Computed values

When a surface Si atom (bonded to H and 2 Si, and to F of the adsorbate; 1.5 Å below the adsorbate-free surface's top heavy atom) beside reacted SF6 (split into F4S (with no bond to the surface) and 2 × F (on Si)) on OH- and H-passivated Si(100)-2×1 (one of each per dimer, OH lining one side of the row and H the other) (areal coverage of 0.85 per square nanometer) is calculated with HSE06 ΔSCF on r²SCAN+rVV10 geometries (remark: its lab check passed, but had no case like this; other products may be lower), the Si 2p3/2 core ionization energy (relative to the vacuum level of the surface with no adsorbate, calibrated using one experimental peak) is 105.08 eV and the ΔBE(Si 2p3/2) vs. the substrate peak is 1.39 eV.

When I loss from SiCl3I* to give SiCl3* and I* on the Si-terminated (111) facet of C54-type TiSi2 already carrying 8.8 Si adatoms per nm² (surface cell area 1.36 nm²) is calculated with harmonic transition-state theory on rev-vdW-DF2 (remark: this method missed its lab check on clean surfaces' barriers), the log10 k_fwd (s⁻¹) at 200 °C is 8.2, the log10 k_fwd (s⁻¹) at 300 °C is 9.0, the log10 k_fwd (s⁻¹) at 400 °C is 9.5, the log10 of the reverse reaction rate per site in s⁻¹ at unit coverages and 300 °C is 1.8 and the log₁₀ of the surface reaction probability per collision from the gas phase at 300 °C is -3.9.